## Lu2SbPO8 (space group P-42m)
DFT-HSE06 results
remark: doubtful: it includes the strain energy of another functional's geometry
mixing energy relative to LuPO4 and LuSbO4 in the P4/nbm structure: 40.97 meV/atom